First-principles data

bare TiN(100) surface, reaction RuCpEt(CO)2 → Ru(C5H5)Et(CO)* + CO* (RuCpEt(CO)2 = dicarbonyl(cyclopentadienyl)(ethyl)ruthenium), at a gas pressure of 10 Pa, in a 1.16 nm² simulation cell / transition-state theory on r2SCAN+rVV10 (remark: this method missed its lab check on sticking probabilities; with estimated vibrations) / log10 of the pre-exponential factor for the reaction from the adsorbed state in s⁻¹ at 250 °C: 13.6 / lg(k/s⁻¹) for the reaction starting from the adsorbed state, 250 °C: 2.8
pristine W(110), H2 adsorbed on a full inhibitor layer of benzenethiol (bound by PhSH → C6H5S* + ½ H2; 2.0 per nm²), 1.48 nm² supercell / r2SCAN+rVV10 / change in the cell's dipole moment on adsorption (positive if its positive end points outward): 0.01 e Å / adsorption-induced work function change: -0.01 eV / ΔE_ZPE of adsorption: 0.04 eV / adsorption entropy ΔS_ads at 250 °C and 1 bar, harmonic approximation: -65 J/(mol K)
hydroxylated (0001) surface of hexagonal La₂O₃ with 10.0 OH groups per nm², reaction [C4H9S]* + HfCl4 → Cl* + [C4H9S]HfCl3 at a full inhibitor layer of butanethiol (bound by BuSH + OH* → C4H9S* + H2O; 5.8 per nm²), at a gas pressure of 10 Pa, in a 1.20 nm² simulation cell / transition-state theory on optB88-vdW//r2SCAN+rVV10 (remark: not checked against measurements; a higher saddle may lie on the way; from a constrained structure, not a true saddle; other bonds change too; the slab has a lower form; the surface has many forms, and lower ones may exist; with estimated vibrations) / lg(k/s⁻¹) for the reaction starting from the adsorbed state, 250 °C: -13.1
pristine Mo(110), reaction MoF6 → MoF4* + F* + F* at a full inhibitor layer of pyridine (bound by pyridine → C5H4N* + ½ H2; 4.6 per nm²), less one molecule per cell,, 1.54 nm² supercell / optB88-vdW//r2SCAN+rVV10 (remark: not checked against measurements; the inhibitors move aside, over an unknown barrier) / energy change of reaction from isolated reactants to adsorbed products: -3.33 eV
bare CoSi2(111), ending in a Si-Co-Si trilayer, tetrakis(dimethylamido)hafnium adsorbed on a full inhibitor layer of aniline (bound by aniline → C6H6N* + H*; 3.6 per nm²), 1.10 nm² cell / r2SCAN+rVV10 (remark: not checked against measurements) / molecular adsorption energy (negative if bound): -0.76 eV
hydroxylated monoclinic ZrO2(-111), with 4.5 bridging OH per nm², carrying the product of O-H* + Mo(NtBu)2(NMe2)2 → O-Mo(NtBu)2(NMe2)* + HNMe2, reaction Mo(NtBu)2(NMe2)* + H2 → MoH(NtBu)2* + HNMe2, at a gas pressure of 10 Pa, in a 1.33 nm² simulation cell / transition-state theory on ωB97M-V//r2SCAN+rVV10 (remark: not checked against measurements) / Arrhenius activation energy of the reaction from the adsorbed state at 250 °C: 1.95 eV / lg(k/s⁻¹) for the reaction starting from the adsorbed state, 250 °C: -8.2 / log k_b (base 10, backward reaction, s⁻¹) at 250 °C: -5.5 / k_B T² d ln k_des/dT for the gaseous product at 250 °C: 0.85 eV / common logarithm of k_des in s⁻¹ for the volatile product at 250 °C: 9.5 / log10 of the reaction probability per surface collision at 250 °C: -21.0
bare Ru(0001), H2 adsorbed on a full inhibitor layer of methanethiol (bound by MeSH → CH3S* + ½ H2; 6.3 per nm²), 1.57 nm² cell / rev-vdW-DF2//r2SCAN+rVV10 (remark: r2SCAN+rVV10 missed its lab check on layers' densities and losses) / molecular adsorption energy (negative if bound): -0.02 eV
amorphous MoO3 with 4.1 OH per nm² (a model of molybdenum's native oxide), reaction O-[C6H11]* + Ru(EtCp)2 → O-Ru(EtCp)* + [C6H11]EtCp (Ru(EtCp)2 = bis(ethylcyclopentadienyl)ruthenium) at a full inhibitor layer of 3-hexyne (bound by hexyne + H* → C6H11*; 2.7 per nm²), less one molecule per cell,, 1.46 nm² cell / rev-vdW-DF2//r2SCAN+rVV10 (remark: not checked against measurements; one patch of a glass that a learned potential made) / E_TS relative to the separated reactants: 2.85 eV / activation energy E_a referenced to the adsorbed state: 3.58 eV / energy change of reaction from isolated reactants to adsorbed products: 1.45 eV / reaction energy to the fully separated products, referenced to the separated reactants: 0.81 eV
amorphous SiO₂ surface bearing 4.1 OH groups per nm², reaction O-H* + Ru(tmm)(CO)3 → O-Ru(CO)3(tmm·H)* (Ru(tmm)(CO)3 = tricarbonyl(trimethylenemethane)ruthenium) at a full inhibitor layer of benzoic acid (bound by PhCOOH + OH* → C7H5O2* + H2O; 3.4 per nm²), at a gas pressure of 10 Pa, in a 1.45 nm² simulation cell / transition-state theory on optB88-vdW//r2SCAN+rVV10 (remark: not checked against measurements; from a constrained structure, not a true saddle; one patch of a glass that a learned potential made; other bonds change too; the slab has a lower form; with estimated vibrations) / lg(k/s⁻¹) for the reaction starting from the adsorbed state, 250 °C: -16.9
Si(110), with one H on each top Si atom, reaction RuCp2 → Ru(C5H5)* + C5H5* (opening one of the surface's Si-Si bonds; RuCp2 = bis(cyclopentadienyl)ruthenium), 1.25 nm² cell, gas at 10 Pa / transition-state theory on HSE06-D3(BJ)//r2SCAN+rVV10 (remark: r2SCAN+rVV10 missed its lab check on sticking probabilities; from a constrained structure, not a true saddle; the product isn't quite the equation's; with estimated vibrations) / log10 of the net turnover frequency in s⁻¹ at 150 °C, neglecting competing reactions: -33.0 / log10 of the net turnover frequency in s⁻¹ at 250 °C, neglecting competing reactions: -26.5 / log10 of the net turnover frequency in s⁻¹ at 350 °C, neglecting competing reactions: -22.1 / log10 of the net turnover frequency in s⁻¹ at 450 °C, neglecting competing reactions: -18.8
bare Rh(111), bis(ethylcyclopentadienyl)ruthenium adsorbed on a full inhibitor layer of butanethiol (bound by BuSH → C4H9S* + ½ H2; 7.0 per nm²), less one molecule per cell,, 0.99 nm² cell / optB88-vdW//r2SCAN+rVV10 (remark: not checked against measurements; its electronic state is in doubt; r2SCAN+rVV10's magnetism here may be an artefact; the reference layer relaxed to a lower form) / molecular adsorption energy (negative if bound): -0.93 eV
AlN(0001) terminated by 75% Al-NH₂ and 25% Al-NH₃, following the surface step N-H(s) + MoOCl₄ → N-MoOCl₃(s) + HCl, reaction MoOCl3* + H2 → MoHOCl2* + HCl, at a gas pressure of 10 Pa, in a 1.00 nm² simulation cell / transition-state theory on rev-vdW-DF2//r2SCAN+rVV10 (remark: not checked against measurements; the polar slab has an unscreened field; the precursor's own reaction is doubtful) / log10 of the net turnover frequency in s⁻¹ at 150 °C, neglecting competing reactions: -7.5 / log10 of the net turnover frequency in s⁻¹ at 250 °C, neglecting competing reactions: -5.5 / log10 of the net turnover frequency in s⁻¹ at 350 °C, neglecting competing reactions: -4.1 / log10 of the net turnover frequency in s⁻¹ at 450 °C, neglecting competing reactions: -3.1
Si₀.₅Ge₀.₅(100)-(2×1) slab with one H adsorbed on each atom of the surface dimers, reaction Ge-H* + SiH3Cl → Ge-Cl* + SiH4, at a gas pressure of 10 Pa, in a 1.22 nm² simulation cell / transition-state theory on ωB97M-V//r2SCAN+rVV10 (remark: r2SCAN+rVV10 missed its lab check on sticking probabilities; one random arrangement of the alloy) / Arrhenius activation energy of the reaction from the adsorbed state at 250 °C: 1.70 eV / lg(k/s⁻¹) for the reaction starting from the adsorbed state, 250 °C: -4.0 / log k_b (base 10, backward reaction, s⁻¹) at 250 °C: -2.5 / log10 of the reaction probability per surface collision at 250 °C: -16.9
amorphous Al2O3 with 7.2 OH per nm², carrying the product of O-H* + MoCp2H2 → O-MoH2(C5H5)* + CpH, H2 adsorbed, 1.11 nm² supercell / transition-state theory on r2SCAN+rVV10 (remark: not checked against measurements; one patch of a glass that a learned potential made; the slab has a lower form) / Arrhenius E_a for molecular desorption at 250 °C: 0.01 eV / log₁₀ of the Arrhenius prefactor for desorption of the intact molecule, in s⁻¹, at 250 °C: 12.8 / log10 k_des (k_des in s⁻¹) for desorption of the intact molecule at 150 °C: 12.6 / log10 k_des (k_des in s⁻¹) for desorption of the intact molecule at 250 °C: 12.7 / log10 k_des (k_des in s⁻¹) for desorption of the intact molecule at 350 °C: 12.7 / log10 k_des (k_des in s⁻¹) for desorption of the intact molecule at 450 °C: 12.7
amorphous HfO2 with 6.7 OH per nm², reaction O-H* + InMe3 → O-InMe2* + CH4 (InMe3 = trimethylindium) at a full inhibitor layer of butanethiol (bound by BuSH + OH* → C4H9S* + H2O; 3.3 per nm²), 1.19 nm² cell / optB88-vdW//r2SCAN+rVV10 (remark: not checked against measurements; one patch of a glass that a learned potential made) / E_TS relative to the separated reactants: -0.29 eV / activation energy E_a referenced to the adsorbed state: 0.69 eV / change in transition-state energy on inhibition, inhibited minus uninhibited, most favourable site on each surface: 0.45 eV / energy change of reaction from isolated reactants to adsorbed products: -2.23 eV / reaction energy to the fully separated products, referenced to the separated reactants: -2.03 eV
clean TiSi₂(001) with the C54 structure, reaction C2H3O2* + H2O → AcOH + OH* at a full inhibitor layer of acetic acid (bound by AcOH → C2H3O2* + H*; 3.2 per nm²), 1.57 nm² supercell / RPBE//r2SCAN+rVV10 (remark: r2SCAN+rVV10 missed its lab check on layers' densities and losses; includes a rearrangement of the surface; the slab has a lower form) / activation energy E_a referenced to the adsorbed state: 0.65 eV
pristine Pt(111), reaction C5H7O2* + H2O → Hacac + OH* at a full inhibitor layer of acetylacetone (enol) (bound by Hacac → C5H7O2* + ½ H2; 2.4 per nm²), 1.67 nm² supercell / r2SCAN+rVV10 / d_TS(H–C) of the bond formed in the reaction: 1.32 Å / d_TS(O–H) of the bond cleaved in the reaction: 1.30 Å / shorter of the two scissile carbon–platinum bond distances at the transition state: 2.16 Å / longer of the two scissile C–Pt bond lengths in the TS geometry: 3.38 Å / lower limit of the transition-state imaginary frequency: 1188 cm⁻¹ / zero-point correction to the TS energy referenced to the separated reactants: -0.04 eV
bare Ru(0001) versus amorphous SiO2 with 4.1 Si-CH3 per nm², initial uptake of bis(cyclopentadienyl)ruthenium with no inhibitor, at 10 Pa precursor / transition-state theory on rev-vdW-DF2//r2SCAN+rVV10 (no better than guessing on published processes) (remark: this method missed its lab check on sticking probabilities; first steps on ideal surfaces, not a film's selectivity; one patch of a glass that a learned potential made; the limits are for a further step that takes 1 s or no time; the slab may have a lower form; this approach missed its lab check on selectivity; uptake on Ru(0001) may be too high; uptake on methylated SiO2 may be too low) / lower limit of log10 of the uptake rate on Ru(0001) over that on methylated SiO2 (150 °C): 53.1 / lower limit of log10 of the uptake rate on Ru(0001) over that on methylated SiO2 (250 °C): 43.7 / lower limit of log10 of the uptake rate on Ru(0001) over that on methylated SiO2 (350 °C): 37.3 / upper limit of log10 of the uptake rate on Ru(0001) over that on methylated SiO2 (150 °C): 62.4 / upper limit of log10 of the uptake rate on Ru(0001) over that on methylated SiO2 (250 °C): 53.6 / upper limit of log10 of the uptake rate on Ru(0001) over that on methylated SiO2 (350 °C): 47.7
pristine Cu(111), reaction Hf(OiPr)4 → C12H27HfO4* + H* (by C-H scission; Hf(OiPr)4 = tetraisopropoxohafnium) at a full inhibitor layer of acetic acid (bound by AcOH → C2H3O2* + ½ H2; 6.7 per nm²), at a gas pressure of 10 Pa, in a 1.48 nm² simulation cell / transition-state theory on rev-vdW-DF2//r2SCAN+rVV10 (remark: not checked against measurements; a product has no bond to the surface, and might desorb; the inhibitors move aside, over an unknown barrier; with estimated vibrations) / log k_b (base 10, backward reaction, s⁻¹) at 250 °C: 4.1
amorphous InGaZnO₄ surface bearing 6.9 OH groups per nm², reaction O-H* + RuO4 → O-RuO3(OH)*, 1.16 nm² supercell / rev-vdW-DF2//r2SCAN+rVV10 (remark: not checked against measurements; one patch of a glass that a learned potential made; the slab has a lower form) / energy change of reaction from isolated reactants to adsorbed products: 0.15 eV
amorphous TiO₂ surface bearing 4.1 OH groups per nm², reaction O-[C3H9Si]* + TiCl4 → O-TiCl3* + [C3H9Si]Cl at a full inhibitor layer of (dimethylamino)trimethylsilane (bound by SiMe3(NMe2) + H* → SiC3H9* + C2H7N; 3.4 per nm²), less one molecule per cell,, 1.46 nm² supercell / HSE06-D3(BJ)//r2SCAN+rVV10 (remark: not checked against measurements; one patch of a glass that a learned potential made) / E_TS relative to the separated reactants: 0.05 eV / activation energy E_a referenced to the adsorbed state: 1.27 eV / energy change of reaction from isolated reactants to adsorbed products: -0.38 eV / reaction energy to the fully separated products, referenced to the separated reactants: -0.18 eV
amorphous Si₃N₄ film surface with NH₂ and NH site densities of 4.3 and 4.3 nm⁻², respectively, reaction N-[C6H12BO2]* + Ru(EtCp)2 → N-Ru(EtCp)* + [C6H12BO2]EtCp (Ru(EtCp)2 = bis(ethylcyclopentadienyl)ruthenium) at a full inhibitor layer of pinacolborane (bound by HBpin + H* → BC6H12O2* + H2; 1.7 per nm²), at a gas pressure of 10 Pa, in a 1.16 nm² simulation cell / transition-state theory on HSE06-D3(BJ)//r2SCAN+rVV10 (remark: not checked against measurements; from a constrained structure, not a true saddle; its edge-sharing tetrahedra may be unusually reactive; one patch of a glass that a learned potential made; the slab has a lower form; with estimated vibrations) / lg(k/s⁻¹) for the reaction starting from the adsorbed state, 250 °C: -48.6
pristine Co(0001), reaction [C3H9O3Si]* + Ru(tmm)(CO)3 → [C3H9O3Si]Ru(tmm)(CO)2* + CO (Ru(tmm)(CO)3 = tricarbonyl(trimethylenemethane)ruthenium) at a full inhibitor layer of trimethoxy(propyl)silane (bound by Si(nPr)(OMe)3 → SiC6H15O3* + ½ H2; 1.4 per nm²), 1.47 nm² supercell / r2SCAN+rVV10 (remark: not checked against measurements; from a constrained structure, not a true saddle; the true top may be higher) / E_TS relative to the separated reactants: 1.88 eV / activation energy E_a referenced to the adsorbed state: 2.42 eV
Si₀.₅Ge₀.₅(100)-(2×1) with one H on each dimer atom versus amorphous HfO₂ with 6.7 OH per nm², initial uptake of MoO2Cl2 with no inhibitor, at 10 Pa precursor / transition-state theory on HSE06-D3(BJ)//r2SCAN+rVV10 (no better than guessing on published processes) (remark: r2SCAN+rVV10 missed its lab check on sticking probabilities; first steps on ideal surfaces, not a film's selectivity; one patch of a glass that a learned potential made; the limits are for a further step that takes 1 s or no time; this approach missed its lab check on selectivity) / log10[r_uptake(H-terminated SiGe)/r_uptake(HfO₂)] at 250 °C (lower bound): -8.2 / log10[r_uptake(H-terminated SiGe)/r_uptake(HfO₂)] at 400 °C (lower bound): -7.3 / log10[r_uptake(H-terminated SiGe)/r_uptake(HfO₂)] at 550 °C (lower bound): -6.5 / upper bound of the log10 uptake rate on hydrogen-terminated SiGe relative to HfO₂ at 250 °C: -5.4 / upper bound of the log10 uptake rate on hydrogen-terminated SiGe relative to HfO₂ at 400 °C: -5.1 / upper bound of the log10 uptake rate on hydrogen-terminated SiGe relative to HfO₂ at 550 °C: -4.9
native oxide of Co metal (wurtzite CoO(0001) model, 5.7 bridging OH groups per nm²), reaction C2H5O* → C2H4O + H* at a full inhibitor layer of ethanol (bound by EtOH + OH* → C2H5O* + H2O; 5.7 per nm²), 1.40 nm² supercell / transition-state theory on HSE06-D3(BJ)//r2SCAN+rVV10 (remark: r2SCAN+rVV10 missed its lab check on layers' densities and losses; an unconfirmed saddle; the saddle may be that of another motion; with estimated vibrations) / Arrhenius activation energy for the forward reaction (250 °C): 1.30 eV / log10 of the forward rate coefficient in s⁻¹ at 250 °C: 0.9 / log k_b (base 10, backward reaction, s⁻¹) at 250 °C: 11.1